{"compound": "2×1 reconstruction of Si(100) with one NH₂ and one H coadsorbed on each dimer and NH₂ at the same end of every dimer in a row", "system": "reaction Mo(CO)6 → Mo(CO)5* + CO, 1.18 nm² cell", "method": "r²SCAN+rVV10", "d(Mo–N) of the new bond in the product [angstrom]": 2.35}